Computed values

Within HSEsol, ordered Hf1.5Zr1.5CP in Cm, No. 8 (remark: doubtful: it includes the strain energy of another functional's geometry) is found to have an alloy formation enthalpy from the Cmcm parent compounds Zr3CP and Hf3CP of -0.735 meV per atom.
Within HSE06 hybrid DFT, ordered Hf0.5Zr2.5CP in Amm2, No. 38 (remark: doubtful: it includes the strain energy of another functional's geometry) is found to have an alloy formation enthalpy from the Cmcm parent compounds Zr3CP and Hf3CP of -5.599 meV per atom.